Y_{Sr} in Ti₄SrO₈ in R3̄m (1 in 4) was studied in HSE06, where its density of states within about 0.4 eV of the Fermi energy equals 0.220 states/eV per atom.